Computed values

We ran RPBE//rev-vdW-DF2 on MeCpH adsorbed on Si-terminated PtSi(011) (axes b < a < c) (MeCpH: 1-methylcyclopentadiene) (remark: the same calculation in rev-vdW-DF2 missed its lab check on binding energies) and found that its ΔG of adsorption at 200 °C and a pressure of 10 Pa, harmonic adsorbate model is 0.47 eV, its ΔG of adsorption at 300 °C and a pressure of 10 Pa, harmonic adsorbate model is 0.76 eV and its ΔG of adsorption at 400 °C and a pressure of 10 Pa, harmonic adsorbate model is 1.06 eV.
When a Zn atom (bonded to 4 O; 3.19 Å from the defect) at interstitial H (charge -1; as a hydroxyl; nearest metals Zn at 2.2 Å, Ga at 2.5 Å, Ga at 2.7 Å, In at 2.8 Å and Ga at 3.0 Å) in amorphous oxide with a metal composition of In:Ga:Zn = 1:3:2 is calculated with r²SCAN (remark: such values missed their lab check; a learned potential made the glass; it may ionize in a larger cell; metals trap two of the electrons, and in HSE06 such forms are almost never as stable as charge +1; includes a lasting rearrangement of the glass), the ⁶⁷Zn NMR quadrupolar coupling parameter C_Q is 26.8 MHz and the ηQ is 0.76.